DFT results

DFT (r2SCAN) run on As₂Ni₇Sb₂Zn (space group I4/mmm, #139) finished: electrons per atom (filled shells, Ni 3d) = 8.9, band centre from the Fermi level (filled shells, Ni 3d) = -1.90 eV, electrons per atom (filled shells, Zn 3d) = 10, band centre from the Fermi level (filled shells, Zn 3d) = -6.98 eV, electrons per atom (filled shells, Sb 5s) = 1.8, band centre from the Fermi level (filled shells, Sb 5s) = -9.57 eV
r2SCAN+rVV10 run on ZrC₅H₅Br₃ (space group P1̄, #2) finished: electrons per atom (filled shells, Zr 4d) = 2.5, electrons per atom (filled shells, C 2p) = 3.1, electrons per atom (filled shells, H 1s) = 0.7, band centre from the valence band top (filled shells, H 1s) = -6.05 eV, electrons per atom (filled shells, Br 4p) = 5.4, band centre from the valence band top (filled shells, Br 4p) = -2.00 eV
DFT (r2SCAN) run on NaLiTiN2 (space group C2/m) finished: electrons per atom (filled shells, Ti 3d) = 2.3, band centre from the valence band top (filled shells, Ti 3d) = -2.06 eV, electrons per atom (filled shells, N 2p) = 4.4, band centre from the valence band top (filled shells, N 2p) = -1.69 eV
DFT (r2SCAN) run on Sc2MnGeSi (space group C2/m) finished: electrons per atom (filled shells, Ge 4p) = 3.3, band centre from the Fermi level (filled shells, Ge 4p) = -2.94 eV, electrons per atom (filled shells, Si 3p) = 3.3, band centre from the Fermi level (filled shells, Si 3p) = -3.43 eV
DFT (r2SCAN) run on KIrF5 (space group C2/c) finished: electrons per atom (filled shells, K 3p) = 6.0, band centre from the valence band top (filled shells, K 3p) = -11.58 eV, electrons per atom (filled shells, Ir 5d) = 6.4, band centre from the valence band top (filled shells, Ir 5d) = -3.26 eV, electrons per atom (filled shells, F 2p) = 5.6, band centre from the valence band top (filled shells, F 2p) = -4.52 eV
DFT (r2SCAN) run on Sc3Pd2Ga (space group P4/mmm) finished: electrons per atom (filled shells, Ga 4p) = 2.5, band centre from the Fermi level (filled shells, Ga 4p) = -2.46 eV
DFT (r2SCAN) run on YbAu2In (space group Fm-3m) finished: electrons per atom (filled shells, Yb 5d) = 2.1, band centre from the Fermi level (filled shells, Yb 5d) = -3.73 eV, electrons per atom (filled shells, Yb 4f) = 13.7, band centre from the Fermi level (filled shells, Yb 4f) = -0.30 eV, electrons per atom (filled shells, Au 5d) = 9.6, band centre from the Fermi level (filled shells, Au 5d) = -4.77 eV
DFT (r2SCAN) run on Ba2Zn3Ga (space group Cm) finished: electrons per atom (filled shells, Ga 4p) = 3.5, band centre from the Fermi level (filled shells, Ga 4p) = -1.67 eV
r2SCAN+U run on Ca₁₅Ir₄NiO₂₄ (space group C2, #5) finished: electrons per atom (filled shells, Ni 3d) = 8.2, band centre from the Fermi level (filled shells, Ni 3d) = -4.38 eV, electrons per atom (filled shells, Ir 5d) = 6.7, band centre from the Fermi level (filled shells, Ir 5d) = -3.80 eV, electrons per atom (filled shells, O 2p) = 5.2, band centre from the Fermi level (filled shells, O 2p) = -3.71 eV
r2SCAN+rVV10 run on Sr8Bi5Cl (space group I-4) finished: electrons per atom (filled shells, Bi 6s) = 1.8, band centre from the valence band top (filled shells, Bi 6s) = -9.93 eV, electrons per atom (filled shells, Bi 6p) = 4.9, band centre from the valence band top (filled shells, Bi 6p) = -1.37 eV, electrons per atom (filled shells, Cl 3p) = 5.8, band centre from the valence band top (filled shells, Cl 3p) = -5.37 eV
DFT (r2SCAN) run on FeNi₃Pd (space group P1̄, #2) finished: electrons per atom (filled shells, Fe 3d) = 6.6, band centre from the Fermi level (filled shells, Fe 3d) = -3.59 eV, electrons per atom (filled shells, Ni 3d) = 8.8, band centre from the Fermi level (filled shells, Ni 3d) = -2.19 eV, electrons per atom (filled shells, Pd 4d) = 9.3, band centre from the Fermi level (filled shells, Pd 4d) = -3.65 eV
DFT (r2SCAN) run on KO₉P₃Zn (space group R3, #146) finished: electrons per atom (filled shells, O 2p) = 5.1, band centre from the valence band top (filled shells, O 2p) = -2.83 eV
DFT (r2SCAN) run on In₄Sr₅Zn (space group P4/mmm, #123) finished: electrons per atom (filled shells, Zn 3d) = 10, band centre from the Fermi level (filled shells, Zn 3d) = -7.09 eV, electrons per atom (filled shells, In 5s) = 1.6, band centre from the Fermi level (filled shells, In 5s) = -5.17 eV, electrons per atom (filled shells, In 5p) = 2.7, band centre from the Fermi level (filled shells, In 5p) = -1.20 eV
DFT (r2SCAN) run on CsF₆HgK (space group P3m1, #156) finished: electrons per atom (filled shells, Cs 5p) = 5.9, band centre from the valence band top (filled shells, Cs 5p) = -4.24 eV, electrons per atom (filled shells, K 3p) = 6.0, band centre from the valence band top (filled shells, K 3p) = -10.28 eV, electrons per atom (filled shells, Hg 5d) = 9.3, band centre from the valence band top (filled shells, Hg 5d) = -5.52 eV
DFT (r2SCAN) run on CaCeO₂Te (space group I4mm, #107) finished: electrons per atom (filled shells, Te 5s) = 1.8, band centre from the valence band top (filled shells, Te 5s) = -10.16 eV, electrons per atom (filled shells, Te 5p) = 4.8, band centre from the valence band top (filled shells, Te 5p) = -1.58 eV
r2SCAN+rVV10 run on C₂H₇NO₂S (space group P2₁/c, #14) finished: electrons per atom (filled shells, C 2p) = 3.3, band centre from the valence band top (filled shells, C 2p) = -4.35 eV, electrons per atom (filled shells, H 1s) = 0.7, band centre from the valence band top (filled shells, H 1s) = -5.23 eV, electrons per atom (filled shells, O 2p) = 4.8, band centre from the valence band top (filled shells, O 2p) = -2.68 eV